Calculated properties

PBEsol against the same mixture predicts that orthorhombic LiNiN (Pmc21, orthorhombic) (compare: mixture) has an energy in PBEsol above the mixture of its competing phases of 138 meV per atom.
PBEsol against the same mixture relaxed again gives rhombohedral Lu15In4HfN20 (R3m, rhombohedral) (compare: mixture) an energy in PBEsol above the mixture of its competing phases of 37 meV per atom.